First-principles data

With r2SCAN+rVV10 with HSE06 band edges, we obtain for Ca substituting for Er (Ca(Er)) in Er2MgSe4 spinel (remark: further charges may be stable; 4f levels left out) a (−/0) CTL above the VBM of 0.28 eV and a (−/0) CTL below the CBM of 1.91 eV.